Calculated properties

Calculations on an S atom (in Cl2HMoOS; bonded to H and Mo; accepting an H bond from O) of the adsorbed product of the step O-MoOCl3* + H2S → O-MoOCl2(SH)* + HCl (earlier: MoOCl4 binds at O-H and loses Cl as HCl) on α-cristobalite SiO2(101) with 4.9 single silanols per nm² (coverage 0.61 per nm²) with HSE06 ΔSCF on r²SCAN+rVV10 geometries (remark: not checked against measurements; the product may have lower forms) yield a S 2p3/2 CLS relative to S coordinated to 2 H in an isolated H₂S molecule of -1.74 eV.

With HSE06 ΔSCF on r²SCAN+rVV10 geometries, we obtain for an S atom (in ClOS; bonded to O and Cl) of reacted SOCl2 (split into ClOS (on Si) and Cl (on Si)) on Si(100)-(2×1):H with H–Si–Si–H dimers (coverage 0.85 per nm²) (remark: not checked against measurements; other products may be lower; less sure, as electrons probably drifted into a level that the hole pulls down) a S 2p3/2 XPS chemical shift with respect to S bound to O and 2 Cl in gas-phase SOCl₂ of -5.07 eV.

With HSE06 ΔSCF on r²SCAN+rVV10 geometries, we obtain for an S atom (bonded to O of the surface; accepting 2 H bonds from O) of adsorbed atomic S on α-Al₂O₃ (0001) (hydroxylated, bridging OH: 15.3 nm⁻²) (coverage 0.73 per nm²) (remark: not checked against measurements; less sure, as electrons probably drifted into a level that the hole pulls down) a S 2p3/2 CLS relative to S coordinated to 2 H in an isolated H₂S molecule of -3.86 eV.

Calculations on an S atom (in C4H9S; bonded to C, and to 3 Rh of the surface) of reacted BuSH (split into C4H9S (on Rh) and H (on Rh)) on bare Rh(111) (coverage 1.01 per nm²) with r²SCAN ΔSCF on r²SCAN+rVV10 geometries (remark: not checked against measurements; other products may be lower) yield a core-level S 2p3/2 binding-energy shift (relative to S bonded to H and C in gaseous BuSH, after adding the adsorbate-free surface's work function) of -1.08 eV, an initial-state part of the S 2p3/2 shift (relative to S bonded to H and C in gaseous BuSH, after adding the adsorbate-free surface's work function) of 2.79 eV and a final-state (screening) part of the S 2p3/2 shift (relative to S bonded to H and C in gaseous BuSH, after adding the adsorbate-free surface's work function) of -3.87 eV.